Simulation summary

Task: estimate the DFT-r2SCAN result for the titanium manganese cobalt silicide TiMnCoSi [F-43m, #216].
Answer: rate of change of the band gap with pressure 6.0 meV/GPa, calculated ∂Eg/∂(ln V) -1.45 eV, calculated direct band gap deformation potential ∂Eg,dir/∂ln V -0.76 eV and hydrostatic bulk modulus 239 GPa

Task: estimate the DFT-r2SCAN result for the Zr-Co-Pt compound Zr2CoPt9 [P4/mmm, #123].
Answer: Vzz(Zr) -0.14 ×10²¹ V/m², asymmetry parameter η of the Zr EFG tensor 0.00, absolute value of eQV_zz/h at the zirconium nucleus 0.585 MHz, highest NQR transition frequency for Zr 0.176 MHz, Vzz(Co) -3.04 ×10²¹ V/m² and asymmetry parameter η of the Co EFG tensor 0.00

Q: What does r2SCAN+U give for CuTiF6 [I4/mmm]?
A: The maximum sphere-projected spin moment is 0.84 Bohr magnetons.

Q: What does r2SCAN+rVV10 give for C13H22O2 [P21, #4]?
A: The electron effective mass along b is 1.5 m_e, the effective mass of electrons at an angle of 21° to the normal of the (100) plane is 4.2 m_e and the me* (16° from [10−1]) is 14 m_e.

Q: What does DFT-r2SCAN give for the La-Y-Ir compound LaY2Ir9 [R-3m, #166]?
A: The small-sphere absorption in water over the 400–700 nm range is 11 μm²/μm³ and the small-sphere absorption in water over the 700–1350 nm range is 3.0 μm²/μm³.

Q: What does r2SCAN+rVV10 give for Cs2F2S2U [C2/m, #12]?
A: The volume is 27.8 Å³ per atom.

Q: What does r2SCAN+rVV10 give for C4H8AsOPS2 [P-1, #2]?
A: The Vzz(As) is -24.7 ×10²¹ V/m², the asymmetry parameter η of the As EFG tensor is 0.43, the absolute value of eQV_zz/h at the arsenic nucleus is 185 MHz, the highest NQR transition frequency for As is 95.5 MHz, the Vzz(P) is 2.67 ×10²¹ V/m² and the asymmetry parameter η of the P EFG tensor is 0.52.

Task: estimate the DFT-r2SCAN result for the Sr-Ag-Sn compound Sr2Ag6Sn [P-3m1, #164].
Answer: Vzz(Sr) -0.39 ×10²¹ V/m², asymmetry parameter η of the Sr EFG tensor 0.00, absolute value of eQV_zz/h at the strontium nucleus 2.86 MHz, highest NQR transition frequency for Sr 0.476 MHz, Vzz(Ag) 5.63 ×10²¹ V/m² and asymmetry parameter η of the Ag EFG tensor 0.62

Task: estimate the r2SCAN shifted to the HSE06 gap with spin–orbit coupling result for the thallium barium telluride Tl2BaTe2 [R-3m, #166].
Answer: static index of refraction (electronic only) 3.08, high-frequency dielectric constant 9.49, optical constant n at 589 nm 3.89, optical anisotropy Δn in the long-wavelength limit 0.244, birefringence at 589 nm 0.516 and absorption threshold for vertical transitions at α = 1 μm⁻¹ 1.69 eV

Q: What does DFT-r2SCAN give for the Zr-Ru-Al compound Zr6Ru5Al7 [P63/mcm, #193]?
A: The unscreened Drude plasma frequency ħω_p is 1.59 eV, the smallest principal value of unscreened ħω_p is 1.50 eV, the lowest plasmon energy ħω_pl is 18.30 eV, the localized surface plasmon resonance quality factor −ε1/ε2 at 633 nm is 0.02, the solar absorptance of an opaque sample is 42 % and the visible transmittance T_vis at a film thickness of 10 nm is 22 %.

Q: What does r2SCAN+rVV10 give for the lanthanum gold telluride La6AuTe2 [P-62m, #189]?
A: The calculated Eg is 0.00 eV.

Q: What does r2SCAN+U give for the cerium thorium oxide Ce2Th3O9 [I-4m2, #119]?
A: The number of 5f electrons per thorium atom in filled states is 0.6, the Th 5f-band center vs. VBM (occupied states) is -3.89 eV, the number of 2p electrons per oxygen atom in filled states is 4.7 and the O 2p-band center vs. VBM (occupied states) is -4.18 eV.

Task: estimate the DFT-r2SCAN result for the 193Ir Mössbauer resonance in strontium iridium vanadium oxide SrIrVO6 [C2, #5].
Answer: Ir isomer shift relative to Ir metal -0.02 mm/s

Task: estimate the DFT-r2SCAN result for Zn15Ga [P-6m2].
Answer: unscreened Drude plasma frequency ħω_p 7.91 eV, smallest principal value of unscreened ħω_p 7.43 eV, lowest plasmon energy ħω_pl 12.86 eV, localized surface plasmon resonance quality factor −ε1/ε2 at 633 nm 0.32, solar absorptance of an opaque sample 23 % and visible transmittance T_vis at a film thickness of 10 nm 6 %

Task: estimate the DFT-r2SCAN result for the Ti-Nb-Rh-Al compound Ti2NbRh2Al5 [P4/mbm, #127].
Answer: Ti–Rh nearest-neighbor distance 2.51 Å, Rh–Al nearest-neighbor distance 2.55 Å and Nb–Al nearest-neighbor distance 2.79 Å

Q: What does r2SCAN shifted to the HSE06 gap give for Li2HfSe3 [C2/m]?
A: The static index of refraction (electronic only) is 2.69, the high-frequency dielectric constant is 7.22, the optical constant n at 589 nm is 3.00, the optical anisotropy Δn in the long-wavelength limit is 0.161, the birefringence at 589 nm is 0.282 and the absorption threshold for vertical transitions at α = 1 μm⁻¹ is 2.69 eV.